We ran HSE06 on r2SCAN geometries on hexagonal SiC (4H, P6₃mc) with 3.0×10²¹ Mn atoms/cm³ occupying 6.25% of the Si positions (neutral dopant in a periodic supercell, quasi-cubic site with 4 C neighbors, undoped r2SCAN lattice parameters, 3m site symmetry, without SOC) (remark: not checked against measurements; another form is close in energy, and other methods may prefer it) and found that its calculated Ē(third-lowest majority-spin in-gap impurity band) − E_VBM is 2.41 eV, its calculated bottom of the third-lowest majority-spin impurity band in the gap (above the valence band edge) is 2.36 eV, its calculated top of the third-lowest majority-spin impurity band in the gap (above the valence band edge) is 2.54 eV, its band filling of the third-lowest majority-spin defect band in the gap is 0.0 %, its share on Mn of the third-lowest majority-spin impurity band in the gap is 38 % and its share on Mn's neighbors of the third-lowest majority-spin impurity band in the gap is 42 %. We ran LC-ωPBE-D3(BJ)/SMD//B3LYP-D4 on Si-O cleavage by aqueous HF/H3PO4 in a Si(OSiH3)3-OSiH3 cluster representing SiO2 (associative mechanism, 3 additional explicit waters, preformed etchant complex at 1 mol/L) (remark: this method missed its lab check) and found that its Gibbs free energy of the reactant complex relative to the separated reactants at 25 °C is 35.5 kJ/mol, its Gibbs free energy of the first transition state (Si-F bond formation and H transfer) relative to the separated reactants at 25 °C is 70.6 kJ/mol, its ΔG for forming the first intermediate, an adduct, from the separate reactants at 25 °C is 54.2 kJ/mol, its ΔG(separated reactants → TS2) at 25 °C (H transfer) is 54.3 kJ/mol, its second-intermediate free energy referenced to the free reactants (adduct, 25 °C) is 52.2 kJ/mol and its ΔG(separated reactants → Si-O cleavage TS3) at 25 °C is 58.3 kJ/mol. When the reaction InCH3(g) → InCH3* (adsorption of a growth species) on GaAs (111)A (clean, 2x2 reconstruction) (surface supercell of 1.66 nm²) is calculated with r2SCAN+rVV10 (remark: not checked against measurements), the adsorption energy (negative values indicate binding) is -1.06 eV. We ran RPBE//rev-vdW-DF2 on the reaction RuCl2(CO)3* → RuCl2(CO)2* + CO* on Ru/Si-terminated CsCl-type RuSi(110) precovered with 5.1 Cl per nm² (0.97 nm² cell) (remark: the surface itself rearranges; an adsorbed state may be short-lived; the saddle has no imaginary mode on a rigid slab; the layer rearranges into a higher form than its reference, and a lower one may exist; the reactant is unbound in this method, so this means little) and found that its intrinsic activation energy of the surface step, from the adsorbed reactant is 0.60 eV. When the reaction RhCp(CO)2* → Rh(cyclo[CCHCHCHCH])(CO)2* + H* on Rh(211) precovered with 7.9 O per nm² (A = 1.78 nm²) is calculated with r2SCAN+rVV10//rev-vdW-DF2 (remark: the same calculation in rev-vdW-DF2 missed its lab check on clean surfaces' barriers; the layer rearranges into a higher form than its reference, and a lower one may exist; the clean surface was searched harder than the layer; the slab's lower magnetic state isn't used), the transition-state destabilisation relative to the clean surface, both energies referenced to the gas (positive = less stable) is 2.90 eV. When an O atom (bonded to 2 In and 2 Zn; 3.08 Å from the defect) at an O vacancy (charge +2; the missing O was bonded to 1 In, 1 Ga and 1 Zn; nearest metals Ga at 1.9 Å, Zn at 2.1 Å, In at 3.0 Å, In at 3.1 Å and In at 3.4 Å) in amorphous oxide with a metal composition of In:Ga:Zn = 1:2:1 is calculated with HSE06 on r2SCAN geometries (remark: such values missed their lab check; a learned potential made the glass; the structure isn't a minimum in HSE06; includes a lasting rearrangement of the glass; the sign means little, as η is near 1), the ¹⁷O quadrupole coupling C_Q (eQV_zz/h) is 1.64 MHz. When CO2 adsorbed on a freestanding MoS2 monolayer with one S vacancy per 16 top-layer S sites (molecular adsorbate, areal density 0.72 nm⁻²) is calculated with r2SCAN+rVV10 (remark: not checked against measurements), the ΔE_ads (negative means binding) is -0.21 eV. When an O atom (bonded to 3 In and 1 Zn; 3.93 Å from the defect) at interstitial H (charge -1; as H on metal; nearest metals Ga at 1.6 Å, In at 2.9 Å, In at 3.1 Å, Zn at 3.2 Å and In at 3.3 Å) in amorphous oxide with a metal composition of In:Ga:Zn = 10:1:1 is calculated with r²SCAN (remark: such values missed their lab check; a learned potential made the glass; the structure isn't a minimum in HSE06; usually not the lowest form at this charge), the ¹⁷O quadrupole coupling C_Q (eQV_zz/h) is 2.27 MHz and the electric-field-gradient (EFG) asymmetry η is 0.24. When the reaction O-H* + O-Al(NMe2)2* → (O)2Al(NMe2)* + HNMe2 (later ligand exchange; following O-H* + Al(NMe2)3 → O-Al(NMe2)2* + HNMe2; the grafted Al is bonded to one O and one OH of the surface) on a-SiO2 surface with an areal OH density of 4.1 × 10¹⁴ cm⁻² (simulation cell of area 1.45 nm²) is calculated with transition-state theory on r2SCAN+rVV10 (remark: this method missed its lab check on barriers; may be largely strain; one patch of a glass that a learned potential made; the products lie above the transition state), the log₁₀(kf / s⁻¹) from the initial state, T = 100 °C is 11.2, the log₁₀(kf / s⁻¹) from the initial state, T = 200 °C is 11.6, the log₁₀(kf / s⁻¹) from the initial state, T = 300 °C is 11.9 and the log₁₀(kf / s⁻¹) from the initial state, T = 400 °C is 12.1. When niobium impurity at the (10-13)[1-210] symmetric tilt boundary in hexagonal close-packed ruthenium (one solute per 0.67 nm² of boundary area) is calculated with r²SCAN (remark: not checked against measurements; the host has moments that may be an artifact), the E_seg^FS (substitutional site in bulk Ru → most stable site on either fracture surface, negative = bound) is -0.52 eV. When NiCp(NO) adsorbed on Ni/Si-terminated NiSi(111) precovered with 2.6 H per nm² (A = 1.16 nm²) is calculated with rev-vdW-DF2, the longest intra-adsorbate C-C bond length is 1.44 Å, the intramolecular Ni–N bond length of the adsorbed species is 1.92 Å and the intramolecular N–O bond length of the adsorbed species is 1.49 Å. When aqueous-phase scission of the hafnium–oxygen bond in Hf(OH)3-OHf(OH)3 (a molecular model for HfO2) by HF (1 supplementary explicit water, [etchant] 1 mol/L, the new group coordinating to the metal as the first step) is calculated with LC-ωPBE-D3(BJ)/SMD//B3LYP-D4 (remark: this method missed its lab check; the metal has fewer neighbors than in many solids, so may react far more easily than its film; the metal may hold too few waters; ωB97M-V's barriers on metals are below measured ones; forms with a further bridge, which can be much lower, were left out), the ΔG‡(25 °C, largest rise from reactants or any earlier minimum) is 66.7 kJ/mol and the log10 of the Eyring rate constant per bond (s⁻¹) at 25 °C and 1 M etchant is 1.1. When the gas-phase abstraction TaH3Cp2 + NH2 → TaH2Cp2 + NH3 is calculated with transition-state theory with Eckart tunneling on ωB97M-V//ωB97X-D3(BJ) (remark: not checked against measurements; overstated, as the saddle lies below the reactants; strong spin-orbit coupling is left out), the base-10 logarithm of the high-pressure-limit probability of reaction per collision at 100 °C is -2.4, the base-10 logarithm of the high-pressure-limit probability of reaction per collision at 200 °C is -2.6, the base-10 logarithm of the high-pressure-limit probability of reaction per collision at 300 °C is -2.8 and the base-10 logarithm of the high-pressure-limit probability of reaction per collision at 400 °C is -2.8. When the point defect Cd_{Ba} in tetragonal barium titanate (P4mm) is calculated with r2SCAN with HSE06 band edges (remark: the perfect host is probably unstable at 0 K), the lowest value of q among the stable charge states is 0.00 e. When the point defect Ge_{Cd} in cadmium telluride is calculated with HSE, the d_min(Ge–Te), q = +2 is 2.64 Å, the distance of the Ge atom from the lattice site, charge +2 is 0.01 Å, the d_min(Ge–Te), q = +1 is 2.74 Å and the distance of the Ge atom from the lattice site, charge +1 is 0.08 Å. When a 5-atom Pd cluster on bare β-Si3N4(0001) (lowest flat-lying form) is calculated with r2SCAN+rVV10 (remark: the surface is metastable, as it has a lower form), the minimum Pd-Pd interatomic distance in the cluster is 2.61 Å, the shortest bond length to surface N is 2.03 Å, the cluster charge by Bader (QTAIM) partitioning is -0.57 e, the cluster-projected net spin moment, Hirshfeld scheme is 0.0 Bohr magnetons and the adhesion energy relative to the free cluster frozen in its supported geometry (positive = bound) is 16.39 eV. When a C atom (bonded to 3 H and C; C-C 1.52 Å; one of 8 alike) of intact adsorbed Ta(NtBu)(NEt2)3 on bare α-Al2O3(0001) (coverage 0.73 per nm²) is calculated with r2SCAN on r2SCAN+rVV10 geometries (remark: partly dissociated, with a bond stretched by over 18%), the ground-state partial charge on C from Bader analysis is -0.01 e, the q_Bader(C) with the core hole (hole charge included) is -1.09 e, the Bader electron gain ΔN of the adsorbate in response to core ionization (overestimates the transferred charge) is 0.12 and the peak-to-peak variation of the initial-state carbon 1s shift among like atoms is 0.75 eV. When the gas-phase dissociative ionization e⁻ + TeCl(OSiMe3) → TeCl⁺ + OSiMe3 + 2 e⁻ is calculated with r2SCAN-D4//ωB97X-D3(BJ) (remark: not checked against measurements), the thermochemical threshold at 0 K is 11.46 eV. We ran rev-vdW-DF2 on the band of the bend of CH bonded to two C and Ru (mixed with the C-C stretch of CH bonded to two C and Ru; the 3rd highest in wavenumber of 6 such; 2 modes per cell) at the reacting site after the step RuCp2 → Ru(C5H5)* + C5H5* on clean Ta(110) (simulation cell of 1.2 nm²) (remark: not checked against measurements; the product may have lower forms) and found that its IR band intensity per simulation cell (electric field along the surface normal) is 0.1 km/mol. When TS1 for OH⁻-induced cleavage of the Si-Si bond of the Si cluster model Si(OH)3-SiH2SiH3 in water (3 further explicit waters, etchant at 1 mol/L, associative path; at this point: Si-O forms) is calculated with B3LYP-D4/C-PCM, the r(Si–Si_leaving) is 2.332 Å, the abs(ν_imag) is 139 cm^-1, the forming Si–O bond distance is 2.444 Å and the ∠(forming bond, bond to LG) is 78 deg. When Ge on C's site next to interstitial C in C (Fd-3m) (charge +1, spin 1/2, about C1 symmetry, nucleus: Ge with 4 C at 1.78 to 1.82 Å, part of the defect, 2.38 Å from the atom with the most spin) is calculated with DD-PBE0 on HSE06 geometries, the germanium-73 quadrupole coupling constant (QCC) is -28.9 MHz and the N↑ − N↓ in the atom's Voronoi cell is 0.010 electrons. We ran harmonic transition-state theory on rev-vdW-DF2 on *HfI4 + *H → *HfI3 + *HI on the mixed Hf/N-terminated HfN(100) surface (remark: this method missed its lab check on barriers; freeing the products takes more than this barrier; a reactant or product has no intact minimum) and found that its lg(kf/s⁻¹) at 200 °C, site-normalised, unit coverages is -14.4, its lg(kf/s⁻¹) at 300 °C, site-normalised, unit coverages is -9.5 and its lg(kf/s⁻¹) at 400 °C, site-normalised, unit coverages is -6.1. When the Nb_{Zr}–Ga_{Zr} center in m-zirconia (charge +1, spin 1/2, about C1 symmetry, nucleus: Zr with 7 O at 2.04 to 2.27 Å, 2.27 Å from the atom with the most spin) is calculated with HSE (remark: a lower, rearranged state exists; the isotropic part lacks core polarization), the Zr-91 spin-dipolar hyperfine constant A_dip (A∥ = A_iso + 2A_dip) is 0.62 MHz. When a free-standing (11-20) nanofilm (thickness 1.43 nm) of Cu2Al3 (P-3m1) (7-monolayer film, J ∥ [0001], 300 K) is calculated with RPBE on rescaled r2SCAN geometries (remark: not checked against measurements), the ballistic-limit G/W is 9.37 G₀/nm, the ballistic conductance per unit cross-sectional area is 0.496 ×10¹⁵ S/m², the ballistic conductance per area normalized to the bulk value is 0.809 and the (σ/τ)/(σ/τ)_bulk at equal constant τ is 0.670. We ran r²SCAN on one added water molecule (whole or as two hydroxyls) in amorphous Ga-Zn oxide (Ga:Zn = 1:2) (at a site beside a void where it rests at charge 0 as two hydroxyls, with O bonded to Ga at 1.90 Å, Zn at 2.03 Å, Zn at 2.44 Å, and O bonded to Zn at 1.99 Å, Zn at 2.05 Å, Zn at 2.36 Å) (remark: a learned potential made the glass; not checked against measurements, and a related check on crystals missed; one site in one model) and found that its ΔE(molecule → 2 OH) is -0.35 eV. When the gas-phase ligand exchange Ta((CH3)3CN)(N(CH3)2)3 + SiH2I2 → Ta((CH3)3CN)(N(CH3)2)2I + SiH2IN(CH3)2 is calculated with transition-state theory with Eckart tunneling on PW6B95-D3(BJ)//ωB97X-D3(BJ) (remark: not checked against measurements; a far lower saddle may exist; overstated, as the saddle lies below the reactants), the common logarithm of the high-pressure limiting rate coefficient in cm³ molecule⁻¹ s⁻¹ at 100 °C is -13.7, the common logarithm of the high-pressure limiting rate coefficient in cm³ molecule⁻¹ s⁻¹ at 200 °C is -14.4, the common logarithm of the high-pressure limiting rate coefficient in cm³ molecule⁻¹ s⁻¹ at 300 °C is -14.9 and the common logarithm of the high-pressure limiting rate coefficient in cm³ molecule⁻¹ s⁻¹ at 400 °C is -15.2. When an intermediate in the addition CrO2Cl2(g) + NH3(g) → Cr(NH2O)(OH)Cl2(g) (singlet, whose only reacting bonds are the old H-N and the new N-O) is calculated with r2SCAN-D4//ωB97X-D3(BJ) (remark: not checked against measurements; spin-contaminated), the enthalpy at 298 K with respect to the infinitely separated reactants is 109.1 kJ/mol. When H interstitial near the amorphous Al2O3/amorphous SiO2 interface (on the a-SiO2 side, 0.7 Å from interface 1, bonds: 1 O at charge +1, 2 Al at charge -1, Fermi level at the valence band maximum of a-Al2O3, chemical potential from H2 molecules) is calculated with r²SCAN (remark: one site in one model; its depth differs with its charge; not checked against measurements), the E^f (q = -1) is 3.45 eV. We ran PBE0-D3(BJ)/SMD//B3LYP-D4 with no outer waters on the aqueous reaction [AsO2(C2H3O2)(OH)]⁻ + C2H4O2 → [AsO(C2H3O2)2(OH)2]⁻ (ligand, in any protonation state: acetate) (remark: not checked against measurements, and ωB97M-V/SMD's mean absolute error on binding constants is 9.3 log units) and found that its decimal logarithm of the equilibrium constant K at 25 °C is -3.0. We ran DD-PBE0 on HSE06 geometries on the H_{i}–Al_{Si} center in zircon-type hafnium silicate (charge -1, spin 1/2, about C1 symmetry, nucleus: O with 1 Al at 1.74 Å and 2 Hf at 2.04 to 2.15 Å, 2.13 Å from the atom with the most spin) (remark: this charge is never the stable one) and found that its isotropic ¹⁷O HFCC is -39.4 MHz, its ¹⁷O anisotropic hfi parameter (A∥ − a)/2 is -9.55 MHz, its ¹⁷O nuclear quadrupole coupling e²Qq/h is 1.42 MHz and its N↑ − N↓ in the atom's Voronoi cell is 0.054 electrons. We ran r²SCAN on vacancy-mediated migration of Re in titanium silicon carbide (P6_3/mmc) (replacing silicon, with a silicon-site vacancy as its partner) and found that its QTAIM (Bader) net atomic charge of Re at the saddle point is -1.44 e, its m_Re at the TS is 0 Bohr magnetons, its relaxation volume at the saddle point is 1.4 Å³, its minimum Re-Ti distance at the transition state is 2.42 Å and its minimum Re-Si distance at the transition state is 2.51 Å. We ran HSE on the N_{O}–Al_{La} center in hexagonal lanthanum oxide (charge +2, spin 1/2, on the O site with 4 La at a mean 2.39 Å, about C1 symmetry, nucleus: O with 5 La at 2.42 to 2.98 Å, 3.14 Å from the atom with the most spin) and found that its l = 1 component of the spin population in the atom's PAW sphere is 0.019 electrons.